Computed values

Sr₂FeTaO₆ (space group P4/mmm), +1.6% [100] uniaxial strain, lateral dimensions fixed by PBEsol => density of states N(E) averaged over approximately E_F ± 0.2 eV 0.278 states/eV per atom, spin polarization near the Fermi level -42.14 %, largest local magnetic moment (spin contribution) 3.131 μB, E(ε) − E(0) 3.100 meV atom⁻¹, σ (uniaxial, tension positive) 5.122 GPa
Sn2Cd3Se4Te (space group I4mm), on the lattice of Sn2Ge3Se4Te by LDA => density of states N(E) averaged over approximately E_F ± 0.2 eV 0.157 states/eV per atom
orthorhombic palladium monogermanide by LDA => density of states N(E) averaged over approximately E_F ± 0.2 eV 0.273 states/eV per atom
GaAlNAs (space group P3m1) by r²SCAN+D4 => density of states N(E) averaged over approximately E_F ± 0.2 eV 0.122 states/eV per atom
NbRu (space group P-6m2) by r2SCAN => density of states N(E) averaged over approximately E_F ± 0.2 eV 1.141 states/eV per atom, average electron speed at the Fermi level 4.131 10⁵ m/s
PdNiGe2 (space group Pmc21), -2.25% uniaxial strain along [010] by PW91 => density of states N(E) averaged over approximately E_F ± 0.2 eV 0.247 states/eV per atom
chromium aluminium carbide MAX phase (space group P6₃/mmc), at 3 GPa by r2SCAN => density of states N(E) averaged over approximately E_F ± 0.2 eV 0.710 states/eV per atom
AuCuGe₂ (space group P-3m1) by PBE => density of states N(E) averaged over approximately E_F ± 0.2 eV 0.354 states/eV per atom, average electron speed at the Fermi level 9.904 10⁵ m/s
InB₂N₂Sb (space group P3m1), at 3 GPa by r²SCAN+rVV10 => density of states N(E) averaged over approximately E_F ± 0.2 eV 0.122 states/eV per atom
Fe₂CoNi (space group P4/mmm), +1% [001] uniaxial strain, lateral dimensions fixed by LDA => density of states N(E) averaged over approximately E_F ± 0.2 eV 1.178 states/eV per atom, average electron speed at the Fermi level 2.332 10⁵ m/s, spin polarization near the Fermi level -74.78 %, largest local magnetic moment (spin contribution) 2.599 μB, E(ε) − E(0) 0.709 meV atom⁻¹, σ (uniaxial, tension positive) 2.826 GPa
PdIrSi₂ (space group P2₁/m) by WC => density of states N(E) averaged over approximately E_F ± 0.2 eV 0.239 states/eV per atom
WP (space group Fm-3m) by PBE => density of states N(E) averaged over approximately E_F ± 0.2 eV 1.048 states/eV per atom, total energy with respect to the WC structure type 801.6 meV atom⁻¹
Cu3Au-type VIr₃ by PBEsol => density of states N(E) averaged over approximately E_F ± 0.2 eV 0.563 states/eV per atom, average electron speed at the Fermi level 4.672 10⁵ m/s, intraband plasma frequency ω_p (isotropic average) 5.529 eV, directionally averaged resistivity–mean free path product 10.39 10⁻¹⁶ Ω m²
simple cubic arsenic by LDA => density of states N(E) averaged over approximately E_F ± 0.2 eV 0.411 states/eV per atom, G_H 43.46 GPa, Young's modulus (Voigt–Reuss–Hill average) 112.3 GPa, elastic constant C11 202.9 GPa, elastic constant C12 33.68 GPa, elastic constant C44 26.86 GPa [measured: As (R-3m): Young's modulus 39.8 GPa]
WReS₂Se₂ (space group P-6m2) by rev-vdW-DF2 => density of states N(E) averaged over approximately E_F ± 0.2 eV 0.386 states/eV per atom
HfZrTi₂N₄ (space group C2/m) by AM05 => density of states N(E) averaged over approximately E_F ± 0.2 eV 0.395 states/eV per atom
IrOTe (space group P3m1) by LDA => density of states N(E) averaged over approximately E_F ± 0.2 eV 1.075 states/eV per atom, average electron speed at the Fermi level 2.266 10⁵ m/s
alpha-LiBi by PBE (remark: doubtful) => density of states N(E) averaged over approximately E_F ± 0.2 eV 0.320 states/eV per atom
NaNiSe₂ (space group C2/c), biaxially strained by -2% in the (001) plane by PBE => density of states N(E) averaged over approximately E_F ± 0.2 eV 0.702 states/eV per atom, E(ε) − E(0) 3.089 meV atom⁻¹, mean in-plane normal stress in the tension-positive convention -1.135 GPa
TiPtNi₂Si₄ (space group Pm), biaxially strained by +1.6% in the (001) plane by PBE => density of states N(E) averaged over approximately E_F ± 0.2 eV 0.359 states/eV per atom, E(ε) − E(0) 3.852 meV atom⁻¹, mean in-plane normal stress in the tension-positive convention 2.639 GPa
FeCoPtNi (space group Pmmm) by LAK => density of states N(E) averaged over approximately E_F ± 0.2 eV 0.416 states/eV per atom, average electron speed at the Fermi level 5.077 10⁵ m/s, spin polarization near the Fermi level -36.56 %, largest local magnetic moment (spin contribution) 3.209 μB
NbMo (space group Pm-3m) by revTPSS => density of states N(E) averaged over approximately E_F ± 0.2 eV 0.585 states/eV per atom
MgW (space group Cmmm) by LDA => density of states N(E) averaged over approximately E_F ± 0.2 eV 0.548 states/eV per atom, average electron speed at the Fermi level 5.121 10⁵ m/s
BeTe (beryllium telluride) (space group Fm-3m) by r2SCAN => density of states N(E) averaged over approximately E_F ± 0.2 eV 0.268 states/eV per atom, average electron speed at the Fermi level 6.725 10⁵ m/s, relative energy vs. the wurtzite polymorph 584.1 meV atom⁻¹